| Formula | Symmetry | Case | Theory | Result |
|---|---|---|---|---|
| Al3Ga2InPN5 | Cm | - | PET-MAD-S 1.6 (machine-learned potential) | volume 13 Å³/atom |
| TiWC2(10-10) surface | R-3m | t_film = 3.5 Å | LDA | surface energy 3.2 J/m2 |